With r²SCAN, we obtain for tetragonal Au₂RhSc₃ (P4/mmm) a mean atomic volume of 18.4 A^3/atom. Calculations on tetragonal Ru₅MoSc₄ (P4/mmm) with r²SCAN yield a formation energy per atom of -0.47 eV per atom. Calculations on triclinic (C₆H₁₀N₂)Br₂ (P1̄) with r2SCAN+rVV10 yield an electron effective mass along a direction 7° from [100] of 1.4 m_e, an electron effective mass along an axis tilted 16 degrees from [011̄] of 3.2 m_e and an electron effective mass along an axis tilted 4 degrees from [111] of 8.7 m_e. Calculations on monoclinic RuTl₃K₃O₈ (C2/m) with r²SCAN yield a net magnetization of 0.00 μB per atom.